bare (0001) face of beta-Si3N4, C atom (in CH3; bonded to 3 H, and to Si of the surface; one of 3 alike) of reacted GaMe3 (split into Ga (on N) and 3 × CH3 (on Si)), at a coverage of 0.67/nm² by r2SCAN ΔSCF on r2SCAN+rVV10 geometries (remark: its lab check passed, but had no case like this; the surface is metastable, as it has a lower form; other products may be lower) -> EB(C 1s) (adsorbate-free surface E_vac = 0, calibrated to one experimental line) 289.42 eV
metal–ferroelectric–metal stack (P4mm KNbO3 (001) film, NiAl (001) electrodes with Ni termination, short-circuited), tFE = 17 cation layers, NbO2-terminated, NiAl (CsCl type) strained to the FE lattice, sharp interfaces, single domain, layer index starting at the interface at the tail of P by r2SCAN+rVV10 (remark: not checked against measurements) -> average cation charge from Bader analysis in cation layer 1 2.57 e, average cation charge from Bader analysis in cation layer 2 0.83 e, average cation charge from Bader analysis in cation layer 3 2.85 e, average cation charge from Bader analysis in cation layer 4 0.83 e, average cation charge from Bader analysis in cation layer 5 2.86 e, average cation charge from Bader analysis in cation layer 6 0.83 e